Simulation summary

SnPbZrNbO6 (Imm2), ε_[100] = +1.5%, uniaxial by r²SCAN -> near-Fermi-level density of states (DOS, window half-width ≈ 0.2 eV) 0.251 states/eV per atom, ΔE vs. the undeformed cell 0.926 meV per atom, axial stress under uniaxial loading (tensile positive) 1.562 GPa
Pt2Cu3 (R-3m), (11-20)-plane biaxial strain: +1% by GGA-PBE -> near-Fermi-level density of states (DOS, window half-width ≈ 0.2 eV) 0.488 states/eV per atom, ΔE vs. the undeformed cell 1.902 meV per atom
RuNi3Ge4 (Pm), +1.2% uniaxial strain along [001] by GGA-PBE -> near-Fermi-level density of states (DOS, window half-width ≈ 0.2 eV) 0.286 states/eV per atom
TiVFe2 (P4/mmm), ε_[001] = +3.6%, uniaxial by GGA-PBEsol -> near-Fermi-level density of states (DOS, window half-width ≈ 0.2 eV) 0.898 states/eV per atom, Fermi velocity averaged over the Fermi surface 2.530 10⁵ m/s, spin polarization near the Fermi level 51.59 %, largest single-site spin moment (m_max) 0.539 μ_B, ΔE vs. the undeformed cell 8.827 meV per atom, axial stress under uniaxial loading (tensile positive) 6.718 GPa
Zr4Si3Ge (P2/m) by TPSS -> near-Fermi-level density of states (DOS, window half-width ≈ 0.2 eV) 0.417 states/eV per atom
ZrTaGe2Si2 (C2) by GGA-PBEsol -> near-Fermi-level density of states (DOS, window half-width ≈ 0.2 eV) 0.257 states/eV per atom
Au5Ga (R32) by LDA -> near-Fermi-level density of states (DOS, window half-width ≈ 0.2 eV) 0.328 states/eV per atom
TaRuRhCo (Pmmm), at 7.5 GPa by r²SCAN -> near-Fermi-level density of states (DOS, window half-width ≈ 0.2 eV) 0.804 states/eV per atom, Fermi velocity averaged over the Fermi surface 4.111 10⁵ m/s
HfNbN2 (C2/m) by GGA-PBEsol -> near-Fermi-level density of states (DOS, window half-width ≈ 0.2 eV) 0.242 states/eV per atom
TiWO5 (Amm2) by GGA-PBE -> near-Fermi-level density of states (DOS, window half-width ≈ 0.2 eV) 0.080 states/eV per atom
Ni3Au3Sn2 (Pm), on the lattice of Ni3Cu3Sn2 by GGA-PBE -> near-Fermi-level density of states (DOS, window half-width ≈ 0.2 eV) 0.439 states/eV per atom
Cs (Im-3m), +3% biaxial strain in the (111) plane, other dimensions held by GGA-PBE -> near-Fermi-level density of states (DOS, window half-width ≈ 0.2 eV) 1.270 states/eV per atom, Fermi velocity averaged over the Fermi surface 5.613 10⁵ m/s, ΔE vs. the undeformed cell 2.203 meV per atom, half-trace of the in-plane stress tensor (compression negative) 0.116 GPa